WSi₂ (I4/mmm) (stoichiometric crystal) was studied in r2SCAN + transition-state theory with r2SCAN vibrations (remark: this method missed its lab check on diffusion in compounds; uses lower magnetic states in which it wasn't relaxed; may not be converged with the cell's size; a lower path may exist), where its E_a of the formula-unit net-transport diffusivity (not tracer) at 300 °C, ⊥ c equals 6.65 eV, its log10 of the mass-transport (not tracer) diffusion coefficient of whole formula units in cm²/s at 100 °C in the basal plane equals -88.4, its log10 of the mass-transport (not tracer) diffusion coefficient of whole formula units in cm²/s at 300 °C in the basal plane equals -57.1, its log10 of the mass-transport (not tracer) diffusion coefficient of whole formula units in cm²/s at 400 °C in the basal plane equals -48.4, its in-plane (basal) D_0 of the net-transport diffusivity of complete formula units, not tracer equals 20 cm²/s and its activation volume of the effective mass-transport diffusion coefficient of complete formula units, non-tracer, ⊥ c equals 1.31 atomic volumes.
An Ag atom occupying a Zn lattice site paired with a Zn vacancy defect in sphalerite (ZnS) (in its lowest form at each charge) was studied in DD-r2SCAN (remark: not checked against measurements), where its ε(−/2−) − E_v equals 1.59 eV, its d(E_T − E_V)/dp, -1/-2 level equals -16 meV/GPa and its pressure coefficient of E_C − ε(-1/-2) equals 78 meV/GPa.
An O atom (bonded to 2 In and 1 Ga; to 2 In, 1 Ga and 1 Zn without the defect; 2.80 Å from the defect) at an O vacancy holding one H (charge +1; as H on metal; the missing O was bonded to 1 Ga and 3 Zn; nearest metals Zn at 2.0 Å, Zn at 2.2 Å, Ga at 2.3 Å, Zn at 2.7 Å and Zn at 3.3 Å) in amorphous oxide with a metal composition of In:Ga:Zn = 2:1:2 was studied in DFT-r2SCAN (remark: not checked against measurements; a learned potential made the glass; without the cell's charged background, about 0.2 eV higher per unit of positive charge; with the core hole its sign may differ), where its ΔE_B(O 1s, initial state) with respect to the pristine-film O average equals -0.67 eV and its O 1s binding energy shift in the initial-state approximation, relative to the same atom without the defect equals -0.03 eV.
Within PBEsol ΔSCF on r2SCAN+rVV10 geometries, a Cl atom (bonded to Si, and to Si of the surface; Cl-Si 2.22 Å, Cl-surface Si 2.25 Å; one of 2 alike) of intact adsorbed SiHCl3 on clean (0001) surface of β-Si₃N₄ (coverage 0.67 per nm²) (remark: not checked against measurements; the surface is metastable, as it has a lower form; at best metastable, as a reacted form is lower) is found to have a Cl 2p3/2 core-level shift (CLS) from the line of Cl bound to Si in gas-phase SiHCl₃ of -0.06 eV.
An Ag atom occupying a Ti lattice site in tetragonal SrTiO₃ (net spin 1 μB at charge 0 and 2 μB at charge -1) was studied in DFT-r2SCAN (remark: one charge is never the lowest (negative U); depends on the cell's size; may include a distortion of the host itself; such values missed their lab check), where its emission FWHM at 0 K for electron capture in charge state 0 equals 0.55 eV.
One Xe atom in glassy TiSi₂O₆ (at one cell's lowest site, centred 3.06 Å from the nearest atom of the undisturbed glass, closest contact Xe to O 3.22 Å) was studied in r2SCAN on r2SCAN+rVV10 geometries (remark: not checked against measurements; a learned potential made the glass), where its gas insertion energy E_ins (w.r.t. the free gas, negative for binding) equals 0.12 eV.
Within HSE06-D3(BJ)//r2SCAN+rVV10 with a CCSD(T) cluster correction, the etch step (*Si)3Si(OH) + H2O(g) + H2O(g) → (*Si)2Si(OH)2 + *SiH + H2O(g) (H2O breaking the Si-Si back bond, with a second H2O as the proton's relay) on OH/Si(111) at 1 ML coverage (one OH on every topmost Si) (1.15 nm² cell) (remark: r2SCAN+rVV10 missed its lab check on barriers; a barrierless path may exist; a higher saddle may lie on the way; the saddle covers only a later part of the step) is found to have an intrinsic activation barrier (referenced to the adsorbed reactants) of 2.87 eV and a barrier height relative to the separated reactants of 1.28 eV.
The reaction H2S(g) → S(surface) + H2(g) on S-adsorbed Ge(100) (θ = 3.1 S/nm², clean starting surface: p(2×2), buckled dimers) (1.28 nm² cell) was studied in rev-vdW-DF2//r2SCAN+rVV10 (remark: r2SCAN+rVV10 missed its lab check on metals; a rebuilt layer, which a real surface needn't reach), where its mean ΔE_rxn from zero up to this coverage equals -0.89 eV.
Within rev-vdW-DF2, subsurface F_i at the Si-terminated hexagonal MoSi₂(10-11) surface (1.4 F atoms/nm², most stable site 2.15 to 4.3 Å deep) (remark: this method missed its lab check on pure metals; metastable, as a structure with a displaced host atom lies lower) is found to have a formation energy of absorbed fluorine from HF(g) with ½ H₂(g) as byproduct (negative means exothermic) of 3.38 eV and an E − E(F on surface) of 4.62 eV.
Within HISS, O interstitial defect near the interface between SiO₂ and the underlying Si₃N₄ (3.0 Å into the amorphous SiO2 from interface 1, bonded to 2 Si at charge 0, bonded to 2 Si at charge -2) (remark: one site in one model; the defect moves or rebonds away from this site; not converged with the cell's size; its depth differs with its charge; the same calculation in HSE06 missed its lab check) is found to have a disproportionation energy U_eff for 2 D^q → D^(q+1) + D^(q−1), q = -1 of 0.24 eV.
Within r2SCAN + harmonic transition-state theory, a N3≡Ga• dangling bond near the Al₂O₃/Al₀.₂₅Ga₀.₇₅N(0001) interface (0.9 Å into the Al0.25Ga0.75N from interface 1, the Ga face, (0001), of Al0.25Ga0.75N against Al2O3, total charge 0, reaction: among the atoms of Ga-F + H2O, a step that breaks Ga-F, O-Al, Al-F and O-H and forms O-H, Al-O and Al-F) (remark: one path at one site in one model; a more direct path may be much lower; the reactants have a lower arrangement; only H's modes are counted; no tunnelling; not checked against measurements) is found to have a KIE (k_H/k_D) of the forward reaction at 125 °C of 1.6 and a KIE (k_H/k_D) of the forward reaction at 400 °C of 1.4.
the reaction Al(C2H5)2(hfac)* → Al(C2H5)2* + hfac* on Al/Cu-terminated η2-CuAl(001) (axes b < c < a) (hfac: hexafluoroacetylacetonate) was studied in harmonic transition-state theory on optB88-vdW//rev-vdW-DF2 (remark: the same calculation in rev-vdW-DF2 missed its lab check on barriers; a lower path, on which other bonds change too, may exist; only an estimate, as no saddle converged), where its 200 °C forward rate constant, log10(k/s⁻¹) equals -4.3, its 300 °C forward rate constant, log10(k/s⁻¹) equals -1.1, its 400 °C forward rate constant, log10(k/s⁻¹) equals 1.2, its log10 of the backward rate constant in site⁻¹ s⁻¹ at 300 °C and unit coverages equals 4.5 and its log10 γ at 300 °C, γ = reaction probability per gas-surface collision equals 0.0.
A C atom (bonded to H and 2 C; one of 5 alike) of intact adsorbed aniline on fluorinated wurtzite ZnO(10-10), with 11.9 F per nm² (coverage 0.75 per nm²) was studied in r2SCAN ΔSCF on r2SCAN+rVV10 geometries (remark: its lab check passed, but had no case like this; the surface is metastable, as it has a lower form; a bond of the surface opens), where its C 1s BE (vs. E_vac of the adsorbate-free surface, one-point calibration to experiment) equals 290.79 eV.
A Fe atom occupying a Si lattice site in ZrSiO₄ (I4₁/amd) was studied in DFT-r2SCAN, where its distance between Fe and its nearest neighbor O in the -1 charge state equals 1.82 Å, its iron displacement from the lattice site in the -1 charge state equals 0.00 Å, its distance between Fe and its nearest neighbor O in the -2 charge state equals 1.87 Å and its iron displacement from the lattice site in the -2 charge state equals 0.00 Å.
Within r2SCAN+rVV10//rev-vdW-DF2, the formation of 2 OH* from H₂O* and O* on the Rh(100) facet (remark: the same calculation in rev-vdW-DF2 missed its lab check; the saddle is mainly another motion than the bond's breaking; the top lies below the separated reactants or products) is found to have an activation barrier from reactants adsorbed at infinite separation of -0.06 eV.
A Li atom occupying a Ga lattice site in GaN (neutral, 2 unpaired electrons, 1e20 defects/cm³, averaged over directions) was studied in r2SCAN + T-matrix and Boltzmann transport (remark: this method missed its lab check; leaves out scattering by the defect's spin or reorientation; the change in the bonds probably reaches beyond the atoms calculated; sensitive to a small gap between the defect's levels), where its lattice thermal conductivity κ_L at 200 K equals 125 W m⁻¹ K⁻¹, its lattice thermal conductivity κ_L at 400 K equals 72.8 W m⁻¹ K⁻¹ and its lattice thermal conductivity κ_L at 600 K equals 54.1 W m⁻¹ K⁻¹.
Within DFT-PBEsol, amorphous W54Si36C10 (melt-quenched) (remark: a learned potential made the glass) is found to have a mass density ρ of 13.2 g/cm^3.
an extra Zr atom in amorphous HfO2 (charge 0, mean over cells' lowest sites) was studied in r2SCAN+rVV10 on r2SCAN geometries (remark: not checked against measurements; a learned potential made the glass; charge or spin leaves the guest in some cells; the glass settled further in some cells), where its E_sol vs. bulk Zr equals 0.75 eV and its solution energy referenced to the isolated Zr atom equals -5.21 eV.
Within optB88-vdW//rev-vdW-DF2, the reaction Ti(N(CH3)2)2Cl2* + H* → Ti(N(CH3)2)Cl2* + HN(CH3)2* on Al-terminated Al3Ti(110) precovered with 17.1 H per nm² (1.4 nm² cell) (remark: the same calculation in rev-vdW-DF2 missed its lab check on clean surfaces' barriers; the layer rearranges into a higher form than its reference, and a lower one may exist; the surface itself rearranges; the search may have missed a lower arrangement of the layer) is found to have an activation barrier from reactants adsorbed at infinite separation of 1.43 eV.
An O atom (of a hydroxyl; neighbours Zn at 1.89 Å (which has 2 O), Zn at 1.97 Å (4 O); H at 0.984 Å; 0.98 Å from the defect) at interstitial H (charge -1; as a hydroxyl; nearest metals Zn at 2.3 Å, Zn at 2.4 Å, Ga at 2.6 Å, Zn at 2.9 Å and Ga at 2.9 Å) in a-GaZnO (Ga:Zn = 1:1) was studied in DFT-r2SCAN (remark: such values missed their lab check; a learned potential made the glass; metals trap two of the electrons; includes a lasting rearrangement of the glass), where its C_Q (e²qQ/h) of ¹⁷O equals -4.65 MHz and its η (EFG) equals 0.28.
Within optB88-vdW//rev-vdW-DF2, the reaction Ir(CH2CHCH2)(CO)3(g) → Ir(s) + 3/2 C2H2(g) + 3 CO(g) + H2(g) (remark: this method missed its lab check, putting depositions too far uphill) is found to have a reaction energy without zero-point or thermal corrections of 5.16 eV, a reaction free energy ΔG(T = 200 °C, p_i = 1 bar for each gas) of 1.66 eV, a reaction free energy ΔG(T = 300 °C, p_i = 1 bar for each gas) of 1.04 eV and a reaction free energy ΔG(T = 400 °C, p_i = 1 bar for each gas) of 0.41 eV.
Within rev-vdW-DF2//r2SCAN+rVV10, the reaction AlMe3 → AlMe2* + Me* (dissociative adsorption) on bare Cu2O(111) (1.24 nm² cell) (remark: r2SCAN+rVV10 missed its lab check on barriers; the reference surface relaxed to a lower form; the saddle covers only part of the step) is found to have a transition-state energy above the adsorbed reactants of 0.28 eV, an E_TS relative to the separated reactants of -1.84 eV and a ΔE‡_rev of 0.72 eV.
Within RPBE ΔSCF on r2SCAN+rVV10 geometries, an F atom (in C5H2F5O2; bonded to C; one of 4 alike) of reacted hexafluoroacetylacetone (enol) (split into C5H2F5O2 (on Ti) and F (on Ti)) on pristine TiN (100) facet (coverage 0.86 per nm²) (remark: not checked against measurements; other products may be lower) is found to have a core-level F 1s binding-energy shift (relative to F bonded to C in gaseous Hhfac, a mean over 6 such atoms, after adding the adsorbate-free surface's work function) of -2.83 eV.
Within r2SCAN with HSE06 band edges, Mn on Ti's site in Pb2ZrTiO6 (R3m) (remark: a further charge may be stable; this method missed its lab check) is found to have a lowest stable charge state of -2 e.
Within r2SCAN-D4/SMD//B3LYP-D4, the aqueous cleavage of the Zn-O bond of Zn(OH)(H2O)2-OZn(OH)(H2O)2 (a cluster model of an oxide of In, Ga, Zn or Sn, such as IGZO or ITO) by two HF (3 further explicit waters, etchant at 1 mol/L, its parts already together, a path on which the metal first binds the new group) (remark: this method missed its lab check; in ωB97M-V/SMD it lies below a neighboring minimum, so is no barrier from that side; includes the metal's uptake of water; the metal may hold too few waters; forms with a further bridge, which can be much lower, were left out) is found to have a Gibbs free energy of the fourth transition state (Zn-O bond cleavage) relative to the separated reactants at 25 °C of -42.2 kJ/mol.
Within r2SCAN+rVV10, the band of the umbrella of CH3 bonded to Si (one mode per cell) at the reacting site after the step SiHMe3 → SiMe3* + H* on bare Ru(0001) (1.0 nm² cell) (remark: not checked against measurements; the product may have lower forms) is found to have a per-cell infrared absorption intensity for light polarized normal to the surface of 1.7 km/mol.
Within LAK on r2SCAN geometries, a Zn atom (bonded to 4 O; 2.79 Å from the defect) at interstitial H (charge -1; as a hydroxyl; nearest metals Zn at 2.4 Å, Zn at 2.5 Å, Zn at 2.8 Å, Zn at 2.8 Å and Zn at 2.8 Å) in a-InZnO (In:Zn = 1:1) (remark: such values missed their lab check; a learned potential made the glass; it may ionize in a larger cell; metals trap two of the electrons, and in HSE06 such forms are almost never as stable as charge +1) is found to have a ⁶⁷Zn quadrupole coupling C_Q (eQV_zz/h) of -16.6 MHz.
Within ωB97X-D3(BJ), the first-order saddle point along the gas-phase silylation pathway from NbI₅ + SiH₂Cl₂ to Nb(SiHCl₂)I₄ + HI (singlet path) is found to have a length of the developing hydrogen–iodine bond of 1.72 Å and a Mayer bond order of the developing hydrogen–iodine bond of 0.64.
Within rev-vdW-DF2, the band of the C-C stretch of CH2 bonded to C and Si (mixed with the C-C stretch of CH3 bonded to C; one mode per cell) at the reacting site after the step O-H* + Si(nPr)(OMe)3 → O-Si(nPr)(OMe)2* + MeOH on α-cristobalite SiO₂(101) with a single-silanol density of 4.9 nm⁻² (1.6 nm² cell) (remark: the product may have lower forms) is found to have an average bond length for the stretching mode of 1.542 Å.
a free-standing (001) film of 2 cation layers cut from tetragonal (P42/nmc) ZrO2 (indexed on a 3.6 × 3.6 × 5.2 Å cell, with 2 H2O taken up on each face per 26 Å² cell) was studied in HSE06 on r2SCAN+rVV10 geometries (remark: the same calculation in r2SCAN+rVV10 missed its lab check; it may have no barrier to the lower form; only metastable), where its γ_surf (mean of both faces, relative to the crystal and free H2O at 0 K) equals 0.12 J/m² and its adsorption energy per H₂O relative to the bare film (negative if favorable) equals -0.846 eV.
Within r2SCAN+rVV10//rev-vdW-DF2, the reaction cyclo[C(CH3)CH2CH2CHCH]* → MeCpH* + H* on Al-terminated D023-ZrAl3(110) (MeCpH: 1-methylcyclopentadiene) (remark: the same calculation in rev-vdW-DF2 missed its lab check) is found to have an E_a from the adsorbed reactant of 1.26 eV.
Within HSE06 on r2SCAN+rVV10 geometries, HfO₂ (Pbcn, SG 60) with titanium at 6.25% of cation sites (clamped to the polar phase's (001) plane at +1% biaxial strain, in its own lowest orientation, one quasi-random Hf30Ti2O64 cell) (remark: not checked against measurements) is found to have a calculated energy band gap (counting any defect levels) of 4.92 eV.